Simulation summary

Cs2OsONI5 in I4mm was studied in r2SCAN+rVV10, where its energy above the convex hull of competing phases equals 64 meV per atom.